amorphous In-Ga-Zn oxide (In:Ga:Zn = 4:2:3), O atom (bonded to 2 In and 2 Zn; 3.44 Å from the defect) at interstitial H (charge -1; as H on metal; nearest metals Ga at 1.6 Å, Zn at 2.0 Å, In at 2.7 Å, Zn at 3.0 Å and Zn at 3.3 Å) by DFT (r2SCAN) (remark: not checked against measurements; a learned potential made the glass; usually not the lowest form at this charge; without the cell's charged background, about 0.2 eV higher per unit of positive charge; with the core hole its sign may differ) => initial-state ΔBE(O 1s) vs. the O mean in the defect-free film -0.20 eV, O 1s BE shift (initial state only, same atom, defective minus pristine) -0.10 eV
monoclinic hafnium dioxide, Cr_Hf center, charge +1, spin 1/2, about C1 symmetry, nucleus: O with 1 Cr at 2.07 Å and 3 Hf at 2.17 to 2.29 Å, 2.07 Å from the atom with the most spin by hybrid DFT (HSE06) => ¹⁷O A-tensor eigenvalue of smallest magnitude 0.60 MHz, intermediate-magnitude principal value of the ¹⁷O hyperfine tensor -6.35 MHz, ¹⁷O principal hyperfine coupling constant (largest in magnitude) 8.83 MHz, core spin-polarisation contribution to A_iso(¹⁷O) -1.51 MHz
ionization equilibrium [Ni(C3H3O4)(H2O)4]⁺ ⇌ H⁺ + [Ni(C3H2O4)(H2O)4] in aqueous media, ligand, in any protonation state: malonate by r2SCAN-D4/SMD//B3LYP-D4 with no outer waters and a literature proton hydration energy (remark: the same calculation in ωB97M-V/SMD missed its lab check; the method's mean absolute error on like measurements is 4.0 log units) => acidity constant pK_a at 25 °C 1.0
monoclinic P21/c ZrO2 with 3.12% cation-site Zn doping and 1.56% of O sites vacant for charge compensation, Zr31ZnO63 SQS supercell, one configuration, matched to the polar phase's (111) plane at +2% biaxial strain, own lowest-energy orientation by DFT (PBEsol) (remark: not checked against measurements) => shortest lattice parameter of the pseudocubic cell 4.966 Å, middle pseudocubic lattice parameter 5.118 Å, longest pseudocubic lattice constant 5.331 Å
bare r-SnO2(110) (rutile phase), surface Sn atom (bonded to 5 O, and to Cl of the adsorbate; 1.3 Å below the adsorbate-free surface's top heavy atom) beside the adsorbed product of the step HfCl4 → HfCl3* + Cl*, at a coverage of 0.78/nm² by r2SCAN on r2SCAN+rVV10 geometries (remark: the product may have lower forms) => initial-state Bader charge of Sn (no core hole) 2.47 e, Bader charge on Sn in the core-hole state, including the charge of the hole 2.74 e
decomposition of adsorbed CH3C(O)2CHC(CH3)O to adsorbed CH3C(CH)O and adsorbed CH3C(O)O on the Mo(321) surface by harmonic transition-state theory on optB88-vdW//rev-vdW-DF2 (remark: the same calculation in rev-vdW-DF2 missed its lab check on barriers) => decadic logarithm of the forward rate coefficient in s⁻¹ at 200 °C 7.6, decadic logarithm of the forward rate coefficient in s⁻¹ at 300 °C 8.6, decadic logarithm of the forward rate coefficient in s⁻¹ at 400 °C 9.3, 300 °C reverse rate constant per site at unit coverages, log10(k/s⁻¹) 2.0
free pair of neutral magnesium and scandium atoms, vs. Ecm, classical scattering on the repulsive part of V(r), lowest state found by scalar-relativistic ωB97M-V (remark: not checked against measurements) => elastic momentum-transfer cross section Qm at 100 eV 3.18 Å², elastic momentum-transfer cross section Qm at 300 eV 1.63 Å², elastic momentum-transfer cross section Qm at 1000 eV 0.725 Å², elastic momentum-transfer cross section Qm at 3000 eV 0.313 Å²
pentatitanium trisilicide (space group P63/mcm, No. 193), Si_i center, non-split, open-site interstitial, lowest E_f of those found by RPBE + dilute-defect thermodynamics (remark: not checked against measurements) => effective formation energy at 300 °C in the stoichiometric crystal 1.46 eV, effective defect formation energy E_f,eff from the local Arrhenius slope of concentration at 300 °C, off-stoichiometric with 0.2 at.% excess Si 0.00 eV, effective defect formation energy E_f,eff from the local Arrhenius slope of concentration at 300 °C, off-stoichiometric with 0.2 at.% excess Ti 2.38 eV
otherwise H-passivated Si(001)-(2×1) surface, band of the O-H stretch of OH bonded to Ge (one mode per cell) at the reacting site after the step H2O(g) → OH* + H* (at the two atoms of one dimer (bare Ge and bare Ge)), cell area 2.4 nm² by r2SCAN+rVV10 (remark: the product may have lower forms) => average length of the stretching bonds 0.963 Å, longitudinal Cartesian force constant between the bonded atoms 49.5 eV/Å²
a Ga dangling bond (backed by two As and one O) near the interface of Al2O3 on Ga-terminated GaAs(001), 0.8 Å into the GaAs from interface 1, the upper cation-terminated (001) face of GaAs against Al2O3, total charge 0, reaction: Ga-H → bare Ga + H in a nearby bond by RPBE (remark: one path at one site in one model; the bonds that change differ from those named; a higher saddle may be missing; not checked against measurements) => activation energy of the forward reaction 1.97 eV, reverse activation energy 0.64 eV
interstitial C defect in the near-interface region of a SiO2/4H-SiC(11-20) stack, defect bonded to 1 O and 1 Si at q = +2 and to 1 O and 2 Si at q = -2, located in amorphous SiO2 2.2 Å from interface 1 by TASK (remark: one site in one model; one charge is only metastable; includes a wider rearrangement of the stack; the same calculation in HSE06 missed its lab check) => 0/-1 trap level above the valence band edge of 4H-SiC 3.62 eV
clean CoSi2(111) surface with Si–Co–Si trilayer termination, surface Co atom (bonded to 7 Si, and to Br of the adsorbate; 0.5 Å below the adsorbate-free surface's top heavy atom) beside adsorbed atomic Br, at a coverage of 0.91/nm² by RPBE ΔSCF on r2SCAN+rVV10 geometries (remark: its lab check passed, but had no case like this; its calibration, in a metal, may not carry over) => Co 2p3/2 core-level binding energy relative to EF (calibrated against one experimental peak) 778.28 eV
Σ53 (950)[001] symmetric tilt grain boundary in bcc W by RPBE (remark: not checked against measurements) => separation energy 4.37 J m-2
clean Al(111) surface after uptake of 10.9 F atoms/nm², reaction HF(g) → F(surface) + 1/2 H2(g), 0.83 nm² surface cell by rev-vdW-DF2//r2SCAN+rVV10 (remark: r2SCAN+rVV10 missed its lab check; a rebuilt layer, which a real surface needn't reach) => mean energy of reaction for building up this coverage from zero -1.72 eV
dissociation of adsorbed CH3CH into adsorbed CH3C and H on Rh(211) by r2SCAN+rVV10//rev-vdW-DF2 (remark: the same calculation in rev-vdW-DF2 missed its lab check; the slab's lower magnetic state isn't used) => activation barrier relative to the adsorbed reactant 0.16 eV
N(Si)2 dangling-bond defect near the Si(001)/Si3N4 interface, 0.1 Å deep in a-Si3N4, measured from interface 2 by TASK (remark: one site in one model; one charge is only metastable; the glass itself may hold the carrier; the same calculation in HSE06 missed its lab check) => Fermi energy relative to the Si VBM at which charge states 0 and -1 are equally stable -0.08 eV